We ran transition-state theory on optB88-vdW//r²SCAN+rVV10 (no better than guessing on published processes) on the initial uptake of MoCl5 after the inhibitor butylphosphonic acid (100 Pa; a full layer wherever it stays) on bare TiN(100) versus amorphous SiO2 with 4.1 OH per nm² (precursor gas at 10 Pa) (remark: r2SCAN+rVV10 missed its lab check on sticking probabilities; first steps on ideal surfaces, not a film's selectivity; one patch of a glass that a learned potential made; the slab has a lower form; this approach missed its lab check on selectivity; uptake on SiO2 is rough; uptake on TiN(100) is rough) and found that its log10 of the uptake rate on TiN(100) over that on SiO2 (250 °C) is -51.9, its log10 of the uptake rate on TiN(100) over that on SiO2 (400 °C) is -40.7 and its log10 of the uptake rate on TiN(100) over that on SiO2 (550 °C) is -33.6.